First-principles data

When a surface Ru atom (bonded to 9 Ru, and to As of the adsorbate; 1.2 Å below the adsorbate-free surface's top heavy atom) beside intact adsorbed AsH3 on O(2×2)/Ru(0001) surface with hcp-site O at 1/4 ML coverage (surface coverage 0.99 nm⁻²) is calculated with r2SCAN+rVV10 (remark: at best metastable, as a reacted form is lower), the shortest Ru–Ru bond length is 2.59 Å, the upper end of the Ru–Ru bond-length range is 2.71 Å and the Ru(surface)-As(adsorbate) bond distance is 2.44 Å.